We ran LDA on Rb2Cs2PBr (space group R-3m, no. 166) and found that its lowest ω_opt(Γ) (< 0 if imaginary) is 31.94 cm-1.